| Crystal | System | Method | Integrated spin magnetization in the atom's Voronoi volume [electrons] | net s-electron spin within the atom's projector augmented-wave sphere [electrons] | p contribution to the site's PAW-sphere spin magnetisation [electrons] |
|---|---|---|---|---|---|
| silicon (Si) | Fe–In defect pair (Fe_i–In_Si), charge 0, spin 3/2, about C2v symmetry, nucleus: Si with 4 Si at 2.34 to 2.36 Å, 4.57 Å from the atom with the most spin, mean of 4 alike | DFT-HSE06 | 0.008 | 0.001 | 0.004 |